Within MACE-MPA-0 (machine-learned potential), In3AsS3 in Cm (remark: without LO-TO splitting) is found to have a highest zone-center phonon frequency of 327 cm⁻¹.